{"compound": "PtSe4Te", "system": "neutral selenium-site vacancy (V_Se) (next to 1 Pt and 2 Te) in a sheet, 36-atom cell", "method": "r2SCAN meta-GGA", "electron affinity [eV]": 4.6}
{"compound": "BaSrAu4", "system": "(100) film, about 7 Å thick ({11-20} on the underlying hexagonal axes)", "method": "DFT (PBEsol)", "cell length a [Å]": 7.968, "length of lattice vector b [Å]": 8.264, "average nearest-neighbor distance ⟨d_NN⟩ [Å]": 2.900, "height difference Δz between the highest and lowest atoms [Å]": 4.767}
{"compound": "Pd3AgCu2", "space_group": "P-3m1", "system": "(10-10) surface, 9.4 Å film", "method": "DFT (PBEsol)", "remark": "doubtful", "vacuum work function [eV]": 4.9}
{"compound": "MgSnYb(10-10) slab", "space_group": "#189", "system": "13.0 Å film", "method": "DFT (PBEsol)", "computed energy gap [eV]": 0.0}
{"compound": "In3AlN2As2", "space_group": "Cm", "system": "Sn substituting for In (next to 1 N), 1 in 12", "method": "mBEEF", "remark": "doubtful: it includes the strain energy of another functional's geometry", "substitution energy E_sub [eV]": 0.3}
{"compound": "C6Nb2Ta3V(010) slab", "space_group": "#12", "system": "14.0 Å film", "method": "r2SCAN meta-GGA", "mean density of states in a window of roughly ±0.2 eV centred on E_F [states/eV per atom]": 0.434}
{"compound": "PbS5Sr4(110) slab", "space_group": "#87", "system": "6.7 Å film", "method": "DFT (PBEsol)", "surface energy [J m⁻²]": 0.7}
{"compound": "Al6AsP4Sb", "space_group": "#6", "system": "neutral arsenic self-interstitial (As_i), 48-atom cell", "method": "r2SCAN meta-GGA", "computed largest energy gap near the Fermi level [eV]": 0.689, "computed HOMO-LUMO gap [eV]": 0.036}
{"compound": "NbNiTa(100) slab", "space_group": "#70", "system": "3.8 Å film", "method": "SG4", "vacuum work function [eV]": 4.3}
{"compound": "Al4As5In4N2P", "space_group": "#8", "method": "DFT (PBEsol)", "volume [A^3/atom]": 21}
{"compound": "orthorhombic O3Sb2(001) slab", "space_group": "#56", "system": "5.4 Å film", "method": "DFT (PBEsol)", "surface energy [J m⁻²]": 0.7}
{"compound": "As3Ga2In4P3", "space_group": "#115", "system": "neutral indium-site vacancy (V_In) (site 2 of 2), 24-atom cell, from the pure elements", "method": "TM", "remark": "doubtful: it includes the strain energy of another functional's geometry", "ΔE_f [eV]": 3.2}